Computed values

crystal & case & method & remark & quadrupole coupling C_Q of ⁶⁷Zn [MHz] \\
\hline
low-density amorphous InGaZnO4 (4.75 g/cm³) & Zn atom (bonded to 4 O; 3.67 Å from the defect) at an O vacancy (charge +2; the missing O was bonded to 1 In and 1 Ga; nearest metals In at 2.4 Å, Ga at 2.5 Å, In at 3.0 Å, Ga at 3.3 Å and Zn at 3.3 Å) & LAK on r²SCAN geometries & such values missed their lab check; a learned potential made the glass; includes a lasting rearrangement of the glass & 19.3 \\